Computed values

formula	case	functional	a_iso(¹⁴N) [MHz]	¹⁴N dipolar HFCC A_dip (A∥ = A_iso + 2A_dip) [MHz]	Voronoi spin population of the atom [electrons]
wurtzite AlN	aluminum-site yttrium adjacent to a missing nitrogen atom, charge 0, spin 1/2, about Cs symmetry, nucleus: N with 4 Al at 1.87 to 1.90 Å, 3.68 Å from the atom with the most spin, mean of 2 alike	DD-PBE0 on HSE06 geometries	16.4	1.89	0.043